r2SCAN+D3(BJ) run on Nb3TeI7 [P3m1, #156], under uniaxial strain of -0.8% in the [11-20] direction finished: cell length a = 7.663 angstrom, lattice parameter c = 6.957 angstrom, crystal density = 6.107 g cm⁻³, avg. NN distance rNN = 2.804 angstrom, shortest Nb–neighbor distance in the first coordination shell = 2.706 angstrom, d_max from Nb to its first coordination shell = 3.059 angstrom